With DFT-PBEsol, we obtain for P_Te (site 4 of 5) in Ge2BiSbTe5 in #8 (site fraction 1/20) a calculated electronic gap between occupied and empty levels of 0.000 eV.